DFT results

Task: estimate the r2SCAN result for Hf3BeB4C in P-6m2.
Answer: phonon-limited resistivity at 300 K along the best direction in r2SCAN 6.30 μΩ cm, ratio of the highest to the lowest resistivity by direction in r2SCAN 1.24, phonon-limited resistivity at 77 K by Ziman's formula 0.57 μΩ cm, rise of the phonon-limited resistivity with temperature at 300 K in r2SCAN 0.486 % per K, Drude lifetime of the electrons at 300 K in r2SCAN 38.4 fs and plasma energy in r2SCAN 4.35 eV

Task: estimate the r2SCAN result for ScTiN2 (scandium titanium nitride) in R-3m.
Answer: phonon-limited resistivity at 300 K along the best direction in r2SCAN 14.61 μΩ cm, ratio of the highest to the lowest resistivity by direction in r2SCAN 1.07, phonon-limited resistivity at 77 K by Ziman's formula in r2SCAN 0.74 μΩ cm, rise of the phonon-limited resistivity with temperature at 300 K in r2SCAN 0.489 % per K, Drude lifetime of the electrons at 300 K in r2SCAN 9.7 fs and plasma energy in r2SCAN 5.74 eV

Task: estimate the r2SCAN result for Pt5HgZn4 intermetallic in P4/mmm.
Answer: phonon-limited resistivity at 300 K along the best direction in r2SCAN 3.37 μΩ cm, ratio of the highest to the lowest resistivity by direction in r2SCAN 1.40, phonon-limited resistivity at 77 K by Ziman's formula 0.84 μΩ cm, rise of the phonon-limited resistivity with temperature at 300 K in r2SCAN 0.347 % per K, Drude lifetime of the electrons at 300 K in r2SCAN 23.2 fs and plasma energy in r2SCAN 7.10 eV

Q: What does r2SCAN give for ScZrN2 in P4/mmm?
A: The phonon-limited resistivity at 300 K along the best direction in r2SCAN is 10.12 μΩ cm, the ratio of the highest to the lowest resistivity by direction in r2SCAN is 1.09, the phonon-limited resistivity at 77 K by Ziman's formula in r2SCAN is 0.56 μΩ cm, the rise of the phonon-limited resistivity with temperature at 300 K in r2SCAN is 0.482 % per K, the Drude lifetime of the electrons at 300 K in r2SCAN is 10.3 fs and the plasma energy in r2SCAN is 6.65 eV.

Q: What does r2SCAN give for PtGa intermetallic in Pnma?
A: The phonon-limited resistivity at 300 K along the best direction in r2SCAN is 6.58 μΩ cm, the ratio of the highest to the lowest resistivity by direction in r2SCAN is 3.53, the phonon-limited resistivity at 77 K by Ziman's formula is 1.81 μΩ cm, the rise of the phonon-limited resistivity with temperature at 300 K in r2SCAN is 0.348 % per K, the Drude lifetime of the electrons at 300 K in r2SCAN is 12.5 fs and the plasma energy in r2SCAN is 6.57 eV.

Task: estimate the r2SCAN result for ScB4 (scandium boride) in P4/mbm.
Answer: phonon-limited resistivity at 300 K along the best direction in r2SCAN 22.75 μΩ cm

Task: estimate the r2SCAN result for Rb3Zn4As4Br in P4/mmm.
Answer: phonon-limited resistivity at 300 K along the best direction in r2SCAN 22.29 μΩ cm, ratio of the highest to the lowest resistivity by direction in r2SCAN 1289.39, phonon-limited resistivity at 77 K by Ziman's formula in r2SCAN 6.56 μΩ cm, rise of the phonon-limited resistivity with temperature at 300 K in r2SCAN 0.348 % per K, Drude lifetime of the electrons at 300 K in r2SCAN 12.6 fs and plasma energy in r2SCAN 3.40 eV

Q: What does r2SCAN give for B4CN2 in Imma?
A: The phonon-limited resistivity at 300 K along the best direction in r2SCAN is 3.66 μΩ cm, the ratio of the highest to the lowest resistivity by direction in r2SCAN is 55.46, the phonon-limited resistivity at 77 K by Ziman's formula in r2SCAN is 0.05 μΩ cm, the rise of the phonon-limited resistivity with temperature at 300 K in r2SCAN is 0.668 % per K, the Drude lifetime of the electrons at 300 K in r2SCAN is 26.0 fs and the plasma energy in r2SCAN is 5.82 eV.

Q: What does r2SCAN give for Ti6AlC4 (titanium aluminum carbide) in Cmcm?
A: The phonon-limited resistivity at 300 K along the best direction in r2SCAN is 20.37 μΩ cm.

Q: What does r2SCAN give for KHg2 intermetallic in Imma?
A: The phonon-limited resistivity at 300 K along the best direction in r2SCAN is 47.70 μΩ cm, the ratio of the highest to the lowest resistivity by direction in r2SCAN is 1.41, the phonon-limited resistivity at 77 K by Ziman's formula in r2SCAN is 14.08 μΩ cm, the rise of the phonon-limited resistivity with temperature at 300 K in r2SCAN is 0.335 % per K, the Drude lifetime of the electrons at 300 K in r2SCAN is 4.7 fs and the plasma energy in r2SCAN is 4.28 eV.

Task: estimate the r2SCAN result for SmNiBN in P4/nmm.
Answer: phonon-limited resistivity at 300 K along the best direction in r2SCAN 23.02 μΩ cm, ratio of the highest to the lowest resistivity by direction in r2SCAN 1.10, phonon-limited resistivity at 77 K by Ziman's formula in r2SCAN 1.77 μΩ cm, rise of the phonon-limited resistivity with temperature at 300 K 0.457 % per K, Drude lifetime of the electrons at 300 K in r2SCAN 9.4 fs and plasma energy in r2SCAN 4.68 eV

Task: estimate the r2SCAN result for Li2HfPt2Ag intermetallic in P4/mmm.
Answer: phonon-limited resistivity at 300 K along the best direction in r2SCAN 8.06 μΩ cm, ratio of the highest to the lowest resistivity by direction in r2SCAN 1.36, phonon-limited resistivity at 77 K by Ziman's formula in r2SCAN 1.84 μΩ cm, rise of the phonon-limited resistivity with temperature at 300 K in r2SCAN 0.351 % per K, Drude lifetime of the electrons at 300 K in r2SCAN 17.4 fs and plasma energy in r2SCAN 5.63 eV

Q: What does r2SCAN give for Sc2ZrN2 (scandium zirconium nitride) in P-3m1?
A: The phonon-limited resistivity at 300 K along the best direction in r2SCAN is 15.82 μΩ cm, the ratio of the highest to the lowest resistivity by direction in r2SCAN is 5.60, the phonon-limited resistivity at 77 K by Ziman's formula is 1.51 μΩ cm, the rise of the phonon-limited resistivity with temperature at 300 K in r2SCAN is 0.450 % per K, the Drude lifetime of the electrons at 300 K in r2SCAN is 18.3 fs and the plasma energy in r2SCAN is 3.50 eV.

Q: What does r2SCAN give for NaCl-type LuS?
A: The phonon-limited resistivity at 300 K along the best direction in r2SCAN is 25.83 μΩ cm, the ratio of the highest to the lowest resistivity by direction in r2SCAN is 1.00, the phonon-limited resistivity at 77 K by Ziman's formula in r2SCAN is 5.44 μΩ cm, the rise of the phonon-limited resistivity with temperature at 300 K in r2SCAN is 0.348 % per K, the Drude lifetime of the electrons at 300 K in r2SCAN is 3.5 fs and the plasma energy in r2SCAN is 7.39 eV.

Task: estimate the r2SCAN result for LiRh2As (lithium rhodium arsenide) in Fm-3m.
Answer: phonon-limited resistivity at 300 K along the best direction in r2SCAN 16.83 μΩ cm, ratio of the highest to the lowest resistivity by direction in r2SCAN 1.00, phonon-limited resistivity at 77 K by Ziman's formula in r2SCAN 2.73 μΩ cm, rise of the phonon-limited resistivity with temperature at 300 K in r2SCAN 0.361 % per K, Drude lifetime of the electrons at 300 K in r2SCAN 18.2 fs and plasma energy in r2SCAN 4.00 eV

Q: What does r2SCAN give for LiAuSb in F-43m?
A: The phonon-limited resistivity at 300 K along the best direction in r2SCAN is 44.32 μΩ cm.